Calculated properties

PBE0 run on InGaZnO4 in P2/m, N on O's site next to W on In's site, an ordered alloy finished: binding energy (positive if they attract) (N_O(0) + W_In(+2) → N_O–W_In(+2)) = 1.67 eV, binding energy (positive if they attract) (N_O(-1) + W_In(+2) → N_O–W_In(+1)) = 1.36 eV
r2SCAN run on Y7Rh3 in P63mc, dilute Si solute (remark: it replaces Rh; with a chemical potential of -1.79 eV for the replaced atom) finished: heat of solution from its element = -1.49 eV
r2SCAN run on Nb3Si2 in P4/mbm, (201) surface, ending in Si over Nb finished: outer atoms move out from slab middle (Si) = 0.07 Å
RPA+ on HSE06's orbitals run on zinc blende ZnS, Br interstitial migration, q=-1 (remark: this method missed its lab check) finished: migration barrier (in all three dimensions) = 0.38 eV
r2SCAN+rVV10 run on AgScP2Se6 in P-31c, (0001) surface, ending in 3 Se over P, from the bulk band edges finished: electron affinity = 4.1 eV
r2SCAN run on cesium perrhenate (CsReO4) in #62, (011) surface plane, Cs-terminated, with O beneath, from the bulk band edges finished: electron affinity = 2.0 eV
r2SCAN with HSE06 band edges run on BeSiAsP in #9, Si vacancy (V(Si)), optimal growth conditions for forming the defect (remark: further charges may be stable) finished: formation energy with Fermi level at valence band top (charge -4) = 9.96 eV
r2SCAN with HSE06 band edges run on roterbärite (PdCuBiSe3), Cu vacancy (V(Cu)) finished: transition level above valence band (0/-1) = 0.01 eV, transition level below conduction band (0/-1) = 0.99 eV
r2SCAN run on NASICON-type SrZr4P6O24, (10-14) surface plane, O-terminated, with ZrO beneath finished: surface energy = 1.1 J/m²
r2SCAN run on SrAu4Cd2 in I4/mmm, (211) surface, ending in Au over Cd finished: tensile surface stress averaged over directions = 0.3 N/m
r2SCAN+rVV10 run on MoWS4 in #164, (0001) surface plane, S-terminated, with Mo, S, S and W beneath finished: outer atoms move out from slab middle (S) = 0.00 Å
HSE06 run on ThSrBr6 in #51 finished: calculated layer band gap = 3.83 eV
PBE0 run on wurtzite AlN in P63mc, vacancy of N next to interstitial H (remark: the atom fills the vacancy) finished: binding energy (positive if they attract) (v_N(+1) + H_i(+1) → v_N–H_i(+2)) = 1.35 eV
r2SCAN run on Nb2TaB4 in #71, (011) surface plane, Ta-terminated, with Nb beneath finished: work function = 4.0 eV
HSE06 run on Sn2Zn2As3P in #5, (110) surface plane, terminated by half a layer of As, with Zn, As and Sn beneath, from the bulk band edges finished: electron affinity = 3.7 eV
r2SCAN run on ZrBaGeO5 in #15, (130) surface plane, terminated by 2 O, with O beneath finished: surface energy = 1.1 J/m²
DD-RSH-CAM run on SnHf3Sr4O12 in #2, N at the O position (N(O)), 2i Wyckoff site with reduced coordinates (0.22, 0.28, 0.46) finished: transition level above valence band (+1/0) = 2.53 eV, transition level below conduction band (+1/0) = 4.74 eV, transition level above valence band (0/-1) = 3.28 eV, transition level below conduction band (0/-1) = 3.99 eV
HSE06 run on NbS2Cl2 in C2/m, (001) surface, ending in S over 2 Cl, S and 2 Nb, from the bulk band edges finished: electron affinity = 3.7 eV
r2SCAN run on Ni2ZnGe in Fm-3m, (110) surface, ending in Ni2ZnGe over Ni2ZnGe finished: work function = 4.8 eV
HSE06 run on monoclinic HfO2 in P21/c, (10-1) surface, ending in O over Hf, from the bulk band edges finished: electron affinity = 1.9 eV [measured: HfO2 (phase not stated): electron affinity 2.7 eV]
HSE06 run on 2H-molybdenum disulfide in #194, antisite Mo on the S sublattice (Mo(S)) finished: transition level above valence band (+1/0) = 0.94 eV, transition level below conduction band (+1/0) = 0.53 eV
r2SCAN run on Al2Mn3B2 in #65, (010) surface plane, terminated by half a layer of Mn, with Al beneath finished: tensile surface stress averaged over directions = 2.8 N/m
r2SCAN with HSE06 band edges run on MgHfMoO6 in P42nm, Hf vacancy (remark: further charges may be stable) finished: transition level above valence band (+1/-4) = 1.10 eV, transition level below conduction band (+1/-4) = 1.97 eV
HSE06 run on alpha-Al2O3 in R-3c, Ge on Al's site next to Zr on Al's site (remark: some electrons of Ge_Al–Zr_Al(-3) may be the host's own) finished: net spin moment (charge -3) = 1 μB
r2SCAN+rVV10 run on Zn2SrSb2 in #164, (10-11) surface plane, Zn-terminated, with Sb beneath finished: tensile surface stress averaged over directions = 0.1 N/m
r2SCAN+U run on ZrMnSr2O6 in #225, (311) surface plane, terminated by O (out of SrO3), with Mn, SrO3 and Zr beneath, from the bulk band edges finished: ionization potential = 6.2 eV
PBE0 run on HfSiO4 in I41/amd, Si on Hf's site next to a vacancy of O finished: transition level above valence band (+2/0) = 4.16 eV, transition level above valence band (0/-1) = 5.23 eV, transition level above valence band (-1/-2) = 5.59 eV
r2SCAN+rVV10 run on ZnGeSe2 in P3m1 finished: exfoliation energy = 59.2 meV/Å², exfoliation energy = 201 meV/atom, exfoliation energy without relaxing the layer = 73.1 meV/Å², layer step in vacuum level = 2.50 eV, layer thickness between outermost nuclei = 4.73 Å
r2SCAN run on Ni2YSi in #62, Ba at infinite dilution (remark: it replaces Y) finished: heat of solution at saturation = 2.05 eV, change of volume = 10.1 Å³ per solute atom
r2SCAN run on monoclinic ZrO2 in P21/c, Mg on Zr's site next to interstitial F (remark: Mg_Zr–F_i(-1) can rearrange into a lower defect; Mg_Zr–F_i can rearrange into a lower defect; F_i can rearrange into a lower defect) finished: binding energy (positive if they attract) (Mg_Zr(0) + F_i(-1) → Mg_Zr–F_i(-1)) = 1.44 eV
r2SCAN run on NbFe6Ge6 in P6/mmm, (0001) surface, ending in half a plane of Ge over Ge finished: surface energy = 1.2 J/m²
r2SCAN run on CuSrP in #194, (10-11) surface plane, Sr-terminated, with Cu beneath and, on the other side, Cu-terminated, with P beneath finished: mean surface energy = 1.09 J/m², mean tensile surface stress averaged over directions = 0.2 N/m